Simulation summary

Mg2STe (space group R3m) | evGW0@r2SCAN | calculated smallest direct gap: 3.194 eV
ZrSnPtSe6 (space group Cm) | optPBE-vdW | volume: 25.6 Å³/atom
CdAsS2Br (space group C2/m) | PET-OMat-S+D3(BJ) (machine-learned potential) | volume: 23.0 Å³/atom
Zr6AuSn (space group Pm-3) | r2SCAN+D3(BJ)+SOC | volume: 21.1 Å³/atom
Ti3Ru2In3 (space group P-62m) | DFT-PBEsol | elastic constant C33: 236.0 GPa | elastic constant C44: 54.56 GPa | Poisson's ratio (Hill average): 0.307 | longitudinal speed of sound in a polycrystal: 5.201 km/s | transverse speed of sound in a polycrystal: 2.745 km/s | elastic Debye temperature: 353.9 K
ZrHf2CuN (space group P4/mmm) | DFT (LDA) | volume: 15.8 Å³/atom
LaSc2Ga3 (space group P4/mmm) | PET-OMAD-S (machine-learned potential) | lowest optical phonon at the zone centre (negative if imaginary): 79.76 cm⁻¹
BiSbSTeSe (space group Cm) | r2SCAN+rVV10 | energy of mixing from BiSbSTe2 and BiSbSSe2 in the C2/m structure: 7.890 meV/atom